DFT results

Formula	Case	Method	Remark	Thickness coupling coefficient kt² [%]
wurtzite Zn0.67Mg0.33O with Sr on 16.7% of the cation sites	stress-free, one quasi-random Zn24Mg16Sr8O48 cell	DFT-LDA	not checked against measurements	14.1